At the rev-vdW-DF2 level, the reaction cyclo[CCH2CHCHCCHCHCH]* → cyclo[CCHCHCHCCHCHCH]* + H* on Rh(100) shows a breaking C-H bond distance at the TS of 1.55 angstrom, a magnitude of the TS imaginary frequency with the slab atoms held fixed of 774 cm⁻¹, a Bader charge on the adsorbate in the transition state (net) of -0.49 e and a zero-point energy contribution to the forward activation barrier of -0.16 eV.